First-principles data

We ran r2SCAN on the Ca(Al)–Hf(Al) complex in corundum (alumina) (charge -2, atom: Ca with 7 O at 2.08 to 2.48 Å, part of the defect) and found that its ground-state q_Bader(Ca) is 1.49 e.